{"compound": "(0 1 0)-oriented ScGaAl surface", "space_group": "Pnma", "system": "8.1 Å film", "method": "r²SCAN", "mean distance to the nearest neighbour [Å]": 2.635, "distance between the film's outermost nuclei [Å]": 6.376, "shortest distance between two atoms [Å]": 2.495}
{"compound": "(11-20)-oriented FeCo₄Ni surface", "space_group": "P3m1", "system": "3.7 Å film", "method": "HSE06", "remark": "doubtful: the run may have ended in a false, metastable or unconverged electronic or spin state", "work function [eV]": 4.12}